DFT results

Q: What does HSE03 give for Mg3PCl3 in Pm?
A: The calculated smallest direct gap is 2.634 eV.

Task: estimate the BEEF-vdW result for InSb3Se3Te3 in Pm, No. 6 (remark: doubtful: the gap is so narrow that the bands may be inverted).
Answer: electron effective mass 0.33 m_e

Q: What does PBEsol give for zinc-blende BeSe in F-43m (-1.6% biaxial strain in the (110) plane)?
A: The volume is 16.5 Å³/atom.

Q: What does LDA give for Ti2Pd3 in C2/m (remark: doubtful: it includes the strain energy of another functional's geometry)?
A: The formation energy is -0.60 eV/atom.

Task: estimate the PBEsol result for Tl3VSe4 in I-43m, No. 217.
Answer: lowest optical phonon at the zone centre (negative if imaginary) 29.82 cm⁻¹

Task: estimate the MACE-MPA-0 (machine-learned potential) result for Mg5CdPt4Au2 in I4/mmm, No. 139 (at 15 GPa) (remark: without LO-TO splitting).
Answer: highest zone-center phonon 354 cm-1

Task: estimate the PET-OMAD-S+D3(BJ) (machine-learned potential) result for InAl3PSb3 in R3m, No. 160.
Answer: volume 27.2 Å³/atom

Task: estimate the LDA result for L12 MnNi3 in Pm-3m, No. 221 (+2% uniaxial strain along [110]).
Answer: density of states within about 0.2 eV of the Fermi level 1.052 states/eV per atom, mean Fermi velocity 2.567 10⁵ m/s, spin polarisation near the Fermi level -1.96 % and largest spin moment on one atom 3.417 μB
When unstrained MnNi3 (Pm-3m) is measured, the ordered moment is 3.15 μB (for Mn, atomically ordered alloy, approximate value).

Q: What does rev-vdW-DF2 give for ZrNH in F-43m, No. 216?
A: The lowest optical phonon at the zone centre (negative if imaginary) is 338.0 cm⁻¹.

Task: estimate the vdW-DF3-opt1 result for CdSn4Se5 in I4/m, No. 87.
Answer: volume 26.0 Å³/atom

Q: What does rVV10 give for In2SeS in P2/m, No. 10?
A: The bulk modulus is 29 GPa.

Q: What does AM05 give for Be4Si3CN8 in C2, No. 5?
A: The mean electronic relative permittivity is 4.562 and the long-wavelength refractive index (mean over directions) is 2.136.